* a 6-atom Nb cluster on bare monoclinic HfO2(-111), lowest form found, unreacted with the surface: PBEsol (remark: the same calculation in r2SCAN+rVV10 missed its lab check; the program warned about an electronic state) binding energy per atom against free atoms (positive if bound) 5.83 eV
* α-cristobalite SiO2(101) with 4.9 single silanols per nm², etch step (*NH)SiF3 + HCl(g) → *NH2 + SiClF3(g) (HCl breaking the last Si-N back bond), 1.63 nm² cell: rev-vdW-DF2//r²SCAN+rVV10 (remark: r2SCAN+rVV10 missed its lab check on barriers; a higher saddle may lie on the way; the reference surface relaxed to a lower form; the saddle covers only a later part of the step) activation barrier (from the adsorbed state) 0.22 eV, transition-state energy (relative to the separated reactants) -0.18 eV, overall barrier (largest rise from any state to a later one, desorption included) 0.34 eV